DFT results

| Compound | Space group | System | Theory | Remark | Result |
|---|---|---|---|---|---|
| F-covered Mo(110) (0.9 F atoms per nm² on the terrace) | - | etch step *MoO2 + *F → MoO2F(g) (the Mo is an adatom, and takes F from the terrace), lateral cell area of 1.12 nm² | r2SCAN+rVV10 | the open-shell product is less sure | ZPE correction to the reaction energy with products fully separated -0.01 eV |
| Ru(0001), with a quarter layer of O in hcp hollows (2×2) | - | C atom (in C4H10Ga; bonded to 2 H, C and Ga; one of 2 alike) of reacted GaEt3 (split into C4H10Ga (on Ru) and C2H5 (on Ru)), coverage 0.99 per nm² | r2SCAN+rVV10 | other products may be lower | internuclear distance of the carbon-hydrogen bond 1.09 Å; d(C–C) 1.52 Å; internuclear distance of the carbon-gallium bond 2.01 Å; Δz above the uppermost heavy atom of the adsorbate-free surface 2.2 Å |
| silicon | - | substitutional Ga dopant complexed with an interstitial C atom, total spin moment of 1 μB in the 0 charge state and 0 μB in the -1 charge state, with a metastable structure in the 0 charge state | DFT-HSE06 | such barriers missed their lab check, and real ones can be far lower | E_b,n (classical, CC diagram, q = 0 before capture) 0.33 eV; E_b (Marcus), electron capture, q = 0 0.31 eV; Marcus barrier height for hole trapping at the defect with charge -1 0.75 eV |
| α-quartz SiO2(0001) with 9.7 geminal silanols per nm² | - | etch step (*O)2Si(OH)2 + HF(g) + HF(g) → (*O)SiF(OH)2 + *OH + HF(g) (HF breaking the Si-O back bond, with a second HF as the proton's relay), 1.44 nm² cell | r2SCAN+rVV10 | this method missed its lab check on barriers; a higher saddle may lie on the way; a lower path may exist; the saddle covers only a later part of the step; the saddle covers only part of the step | barrier for the reverse step, starting from the adsorbed products 0.71 eV |
| vacancy-compensated Si-doped rocksalt Al0.75Sc0.25N (Si on 6.25% and vacancies on 2.08% of all cation sites) | - | zero pressure, one Al32Sc12Si3N48 SQS | HSE06 on r2SCAN+rVV10 geometries | not checked against measurements | ΔE_VBM with respect to the wurtzite phase (aligned at anion sites) 0.20 eV; ΔCBM vs. wurtzite, anion alignment -0.86 eV |
| splitting of surface-bound CH2CHCC into surface-bound CHCHCC and one hydrogen adatom on the (001) face of beta-Mo2N terminated by molybdenum and nitrogen | - | - | rev-vdW-DF2 | not checked against measurements; the program warned about an electronic state | ΔE_rxn (species adsorbed separately) 0.01 eV |
| a free-standing (011) film of 8 cation layers cut from polar orthorhombic (Pca21) HfO2 | - | polar axis c, at +3% biaxial strain, bare, faces named by its polarization as cut | LDA on r2SCAN+rVV10 geometries | not checked against measurements | E_rel of the parent bulk at equal strain (ref. unstrained bulk m-phase, P21/c) 152.2 meV per cation |
| gaseous SbO2Br | - | name: bromodioxoantimony | ωB97M-V//ωB97X-D3(BJ) | - | ΔE_relax (cation, neutral geometry → cation geometry) -0.50 eV; ΔE for anion relaxation from the neutral equilibrium structure -1.37 eV |
| beta-silicon nitride | - | C incorporated on the Si sublattice, lowest-energy configuration for each charge state | DFT-HSE06 | not checked against measurements | change in defect formation energy at -1.5% volumetric strain under hydrostatic deformation, charge state -2, Fermi level at the VBM -52 meV; change in defect formation energy at +1.5% volumetric strain under hydrostatic deformation, charge state -2, Fermi level at the VBM 39 meV; formation energy at -2% (001) biaxial strain relative to the unstrained crystal, charge state -2, Fermi level at the valence band maximum -289 meV; formation energy at +2% (001) biaxial strain relative to the unstrained crystal, charge state -2, Fermi level at the valence band maximum 167 meV; strain-induced shift in formation energy for the lowest-energy defect orientation, uniaxial stress along [100], -1% strain, q = -2, E_F = E_VBM -80 meV; strain-induced shift in formation energy for the lowest-energy defect orientation, uniaxial stress along [100], +1% strain, q = -2, E_F = E_VBM -2 meV |
| low-density a-InGaZnO4 (ρ = 5.24 g/cm³) | - | Zn atom (bonded to 4 O; 2.74 Å from the defect) at an O vacancy holding two H (charge 0; as two H on metals; the missing O was bonded to 1 In, 1 Ga and 1 Zn; nearest metals Ga at 1.7 Å, Zn at 1.8 Å, In at 2.7 Å, Zn at 2.8 Å and In at 3.5 Å) | HSE06 on r2SCAN geometries | such values missed their lab check; a learned potential made the glass | ⁶⁷Zn quadrupolar coupling constant C_Q 31.0 MHz |
| TS1 structure on the aqueous-phase pathway for Si–O scission of Si(OH)F2-OSiH3 (a molecular model of SiO2) by the OH⁻ anion | - | 3 further explicit waters, etchant at 1 mol/L, associative path; at this point: Si-O forms and 2 H transfers | B3LYP-D4/C-PCM | - | Si–O(leaving group) distance 1.629 Å; imaginary frequency (absolute value) 194 cm-1; Si-O distance (forming bond) 2.206 Å; attack angle relative to the bond to the leaving group 84 deg |
| platinum silicide | Pnma, No. 62 | vacancies created by randomly removing Si atoms, Si-site fraction 6%, overall site fraction 3.0/100 | r2SCAN on PBEsol geometries | the perfect host distorts too | estimated relative weight of Si states in the Fermi-level PDOS 20 %; estimated relative weight of Pt states in the Fermi-level PDOS 80 % |